First-principles data

Crystal  Method  Shortest Ni–Si bond length between adsorbate and surface [Å]  Shortest bond from adsorbate Ni to surface Ni [Å]  Shortest F–Ni bond length between adsorbate and surface [Å]  d_Ni–F of the adsorbed species [Å]
NiF adsorbed on Ni/Si-terminated NiSi(010) (axes b < a < c)  rev-vdW-DF2  2.18  2.46  2.04  1.89